ferroelectric orthorhombic HfO₂ was studied in r2SCAN, of the electrons alone, at long wavelengths, where its double refraction equals 0.052 and its refractive index equals 2.168. When HfO2 (phase not stated) is measured, the refractive index is 1.95 (infrared).
Ga₃AlO₆ in P1̄ was studied in hybrid DFT (HSE06), where its enthalpy of formation equals -2.25 eV per atom.
Tm₃CrO₆ in R3̄ was studied in r2SCAN+U, where its enthalpy of formation equals -3.68 eV per atom.
Within DFT (r2SCAN), Re in Fm3̄m is found to have a bulk elastic modulus of 388 GPa. In experiments on Re (phase not stated), the bulk modulus is 370.7 GPa (single crystal, 73 K, Reuss value from single-crystal elastic constants).
A dilute Rh solute in Zr5BN4 in I4/m was studied in DFT (r2SCAN), where its enthalpy of dissolution per Rh atom equals 1.68 eV, its enthalpy of dissolution per Rh atom at saturation equals 3.08 eV and its misfit volume of Rh equals 9.8 Å3.
Within r2SCAN+rVV10, Ge2Te2Se in Cmc21 is found to have a D_calc of 6.09 g/cm3, an energy above the lowest-energy combination of other phases of 79 meV atom⁻¹, a cohesive energy (E_coh) of 3.22 eV per atom and a total DOS at the Fermi energy of 0.45 per eV per atom.
The (102̄) surface plane of distorted rutile MoO₂ was studied in DFT (r2SCAN), where its specific surface energy equals 1.77 J/m2.
Within G0W0@r2SCAN, Sc₃AlO₆ in R3̄ is found to have a theoretical Eg^G₀W₀ of 7.27 eV.
HfCo₂Al₅ in I4/mmm was studied in DFT (r2SCAN) (remark: the magnetic order is undecided), where its maximum local moment m_max equals 0.26 μB, its magnetic polarization J equals 0.04 T, its modulus of the electron spin polarization P(EF) equals 21 % and its magnetic energy difference ΔE = E_other − EFM (lowest-energy other order) equals 4 meV per magnetic atom.
Ni₃Si₄ in R3̄m was studied in DFT (r2SCAN), where its D_calc equals 5.36 g/cm3, its energy above the lowest-energy combination of other phases equals 47 meV atom⁻¹, its cohesive energy (E_coh) equals 5.03 eV per atom and its total DOS at the Fermi energy equals 0.30 per eV per atom.
Within DFT (r2SCAN), YNiGa₂ in Cmcm is found to have a D_calc of 6.95 g/cm3, an energy above the lowest-energy combination of other phases of 15 meV atom⁻¹, a cohesive energy (E_coh) of 4.31 eV per atom and a total DOS at the Fermi energy of 0.35 per eV per atom.
Within DFT (r2SCAN), Mg₃Ga₂S₆ in R3̄m is found to have a theoretical band gap Eg of 1.84 eV.
Interstitial Y in Y3InO6 in R-3 was studied in the study of a defect in DD-RSH-CAM (with r2SCAN's lattice and size correction), where its DD-RSH-CAM donor transition level below the conduction band minimum equals 1.41 eV, its defect acceptor level above the VBM (DD-RSH-CAM) equals 5.87 eV and its depth of the deepest CTL from the closest band edge (DD-RSH-CAM functional) equals 2.31 eV.
Zn₃BeS₄ in R3m was studied in hybrid DFT (HSE06), where its theoretical Eg (direct) equals 3.75 eV, its D_calc equals 3.73 g/cm3 and its energy above the lowest-energy combination of other phases equals 45 meV atom⁻¹.
Within r2SCAN+D4, ScAl₇C₃₂N₁₆H₃₂Br₂₄ in C2 is found to have a magnetic moment of 0.00 μB per atom.
Within r2SCAN+rVV10, NaCrSe2 in R-3m is found to have an enthalpy of formation of -1.10 eV per atom.